First-principles data

DFT-LDA predicts that substitutional Bi on the Al site in AlAgS2 (space group P3m1) (site fraction 1/9) (remark: doubtful: it includes the strain energy of another functional's geometry) has an energy of substitution of 2.59 eV.
HSE predicts that copper substituting for zinc (Cu(Zn)) (8-fold site) in Zn3Ca5 (space group Fmmm) (site fraction 1/12) (remark: doubtful: it includes the strain energy of another functional's geometry) has an energy of substitution of 0.39 eV.